When Al(CH3)3_ad on the NiAl(110) facet terminated by both Al and Ni and already bearing PF3 at a surface density of 3.2 nm⁻² (surface cell area 0.94 nm²) is calculated with rev-vdW-DF2 (remark: this method missed its lab check on clean surfaces; it may split as it lands), the surface binding energy of the adsorbate, E_b (negative if bound) is -0.48 eV and the coverage-induced change in adsorption energy from the clean surface (positive if weaker) is 0.43 eV.
When Cu(dmap)2 adsorbed on Al-terminated θ-CuAl2(001) precovered with 2.7 CH3CH(CH2)CH3 per nm² (1.83 nm² cell, dmap: 1-dimethylamino-2-propoxide) is calculated with rev-vdW-DF2 (remark: this method missed its lab check on clean surfaces; the surface itself rearranges; the layer rearranges into a higher form than its reference, and a lower one may exist; the search may have missed a lower arrangement of the layer), the surface binding energy of the adsorbate, E_b (negative if bound) is -4.07 eV.
When AlH2Cl at Al-terminated ZrAl3(110) (D0₂₃ phase) is calculated with r²SCAN+rVV10//rev-vdW-DF2 (remark: the same calculation in rev-vdW-DF2 missed its lab check), the surface binding energy of the adsorbate, E_b (negative if bound) is -2.40 eV and the E_f [reference phases: Al(s), HCl(g), H2(g)] is -2.50 eV.
When ZnEt2 adsorbed on hydroxylated rutile SnO2(110), with 4.7 terminal OH and 4.7 bridging OH per nm² (coverage 0.78 per nm², intact) is calculated with HSE06-D3//r²SCAN+rVV10 (remark: not checked against measurements; the gap nearly closes, so it's sensitive to the cell and method; depends on the slab's thickness; at best metastable, as a reacted form is lower in r2SCAN+rVV10), the adsorption energy, negative when adsorption is favourable is -0.71 eV.
When H2O2 adsorbed on bare hexagonal La2O3(0001) (coverage 0.83 per nm², intact) is calculated with rev-vdW-DF2//r²SCAN+rVV10 (remark: at best metastable, as a reacted form is lower in r2SCAN+rVV10), the adsorption energy, negative when adsorption is favourable is -0.86 eV.
We ran r²SCAN+rVV10 on MeOH adsorbed on AlN(0001), with OH on three in four of the top Al atoms and H2O on the rest (molecular adsorption, coverage 1.00 nm⁻²) (remark: not checked against measurements; the slab has an unscreened polarization field; the surface is metastable, as it has a lower form) and found that its adsorption energy, negative when adsorption is favourable is -0.80 eV.
When ZnEt2 adsorbed on GaN(10-10), with one NH2 on each top Ga and one H on each top N (molecular adsorption, coverage 1.01 nm⁻²) is calculated with HSE06-D3//r²SCAN+rVV10 (remark: not checked against measurements), the adsorption energy, negative when adsorption is favourable is -0.88 eV.
When EtNH2 adsorbed on bare monoclinic ZrO2(-111) (molecular adsorption, coverage 0.75 nm⁻²) is calculated with r²SCAN+rVV10 in VASP, the adsorption energy, negative when adsorption is favourable is -1.57 eV.
We ran r²SCAN+rVV10 on SiMe3Cl adsorbed on diamond(111), with one H on each top C atom (molecular adsorption, coverage 1.14 nm⁻²) (remark: not checked against measurements) and found that its adsorption energy, negative when adsorption is favourable is -0.34 eV.
We ran HSE06-D3//r²SCAN+rVV10 on O3 adsorbed on the clean m-WO3(001) surface (molecular adsorption, coverage 0.92 nm⁻²) and found that its adsorption energy, negative when adsorption is favourable is -0.42 eV.
We ran ωB97M-V//r²SCAN+rVV10 on atomic N adsorbed on chlorinated α-Al2O3(0001), with 5.1 terminal Cl and 5.1 bridging OH per nm² (0.73/nm² coverage) (remark: not checked against measurements; at best metastable, as a reacted form is lower in r2SCAN+rVV10) and found that its adsorption energy, negative when adsorption is favourable is -0.04 eV and its adsorption energy referenced to half a gas-phase N2 molecule is 4.97 eV.
We ran HSE06-D3//r²SCAN+rVV10 on Zr(NEtMe)4 adsorbed on fluorinated bixbyite In2O3(111), with 3.4 bridging F per nm² (molecular adsorption, coverage 0.56 nm⁻²) (remark: not checked against measurements; a bond of the surface opens) and found that its adsorption energy, negative when adsorption is favourable is -2.92 eV.
When a MoO2I2 surface species on tetragonal MoSi2(110) with Mo and Si in the outermost layer is calculated with rev-vdW-DF2 (remark: this method missed its lab check), the surface binding energy of the adsorbate, E_b (negative if bound) is -4.47 eV and the energy of formation from Mo(s), HI(g), H2O(g) and H2(g) is -5.05 eV.
When MeOH adsorbed on Si(100)-(2×1), with one Br on each dimer atom (molecular adsorption, coverage 0.85 nm⁻²) is calculated with r²SCAN+rVV10 (remark: not checked against measurements), the adsorption energy, negative when adsorption is favourable is -0.27 eV.
We ran r²SCAN+rVV10//rev-vdW-DF2 on (CH3)2NNH2 on Cl/Ru(0001) at an Cl precoverage of 5.9 atoms/nm² (surface cell area 1.02 nm²) (remark: the same calculation in rev-vdW-DF2 missed its lab check on clean surfaces) and found that its surface binding energy of the adsorbate, E_b (negative if bound) is -1.63 eV and its coverage-induced change in adsorption energy from the clean surface (positive if weaker) is 0.44 eV.
We ran vdW-DF2 on SiH(NMe2)3 adsorbed on bare TiN(111), ending in Ti (coverage 1.08 per nm², intact) (remark: the same calculation in r2SCAN+rVV10 missed its lab check; at best metastable, as a reacted form is lower in r2SCAN+rVV10) and found that its adsorption energy, negative when adsorption is favourable is -0.87 eV.
When Ru(EtCp)2 adsorbed on bare wurtzite ZnO(10-10) (molecular adsorption, coverage 0.54 nm⁻²) is calculated with rev-vdW-DF2//r²SCAN+rVV10 (remark: not checked against measurements), the adsorption energy, negative when adsorption is favourable is -1.15 eV.
When WBr5 on the Si-terminated (112) surface of tetragonal WSi2 bearing 3.2 N(CH3)2 species per nm² (surface cell area 1.24 nm²) is calculated with r²SCAN+rVV10//rev-vdW-DF2 (remark: the same calculation in rev-vdW-DF2 missed its lab check on clean surfaces), the surface binding energy of the adsorbate, E_b (negative if bound) is -1.96 eV and the coverage-induced change in adsorption energy from the clean surface (positive if weaker) is 1.80 eV.
When clean In0.5Ga0.5As(110) with adsorbed NF3 (molecular adsorption, coverage 0.69 nm⁻²) is calculated with RPBE-D3//r²SCAN+rVV10 (remark: the same calculation in r2SCAN+rVV10 missed its lab check; the alloy is an ordered stand-in; at best metastable, as a reacted form is lower in r2SCAN+rVV10), the adsorption energy, negative when adsorption is favourable is -0.07 eV.
When C2H6 adsorbed on hydroxylated β-Ga2O3(010), with 5.8 terminal OH and 5.8 bridging OH per nm² (coverage 0.73 per nm², intact) is calculated with RPBE-D3//r²SCAN+rVV10 (remark: not checked against measurements), the adsorption energy, negative when adsorption is favourable is -0.33 eV.
When acetic acid adsorbed on GaAs(100)-(2×2), ending in As dimers with one H each (molecular adsorption, coverage 0.78 nm⁻²) is calculated with rev-vdW-DF2//r²SCAN+rVV10 (remark: not checked against measurements), the adsorption energy, negative when adsorption is favourable is -0.48 eV.
We ran rev-vdW-DF2//r²SCAN+rVV10 on GeH4 on α-cristobalite SiO2(101) with 4.9 F/nm² (molecular adsorption, coverage 0.61 nm⁻²) (remark: not checked against measurements) and found that its adsorption energy, negative when adsorption is favourable is -0.17 eV.
When HI adsorbed on the I-precovered (3.3 nm⁻²), Al/Co-terminated CoAl(110) surface (surface cell area 0.91 nm²) is calculated with RPBE//rev-vdW-DF2 (remark: the same calculation in rev-vdW-DF2 missed its lab check on clean surfaces), the surface binding energy of the adsorbate, E_b (negative if bound) is -0.13 eV and the coverage-induced change in adsorption energy from the clean surface (positive if weaker) is 0.01 eV.
When Ir(Me-amd)(CO)2 adsorbed on Ir(111) precovered with 11.2 Al per nm² (1.61 nm² cell, Me-amd: N,N'-dimethylacetamidinate) is calculated with optB88-vdW//rev-vdW-DF2 (remark: the same calculation in rev-vdW-DF2 missed its lab check on clean surfaces; the surface itself rearranges; an adsorbed state may be short-lived; the search may have missed a lower arrangement of the layer), the surface binding energy of the adsorbate, E_b (negative if bound) is -4.17 eV.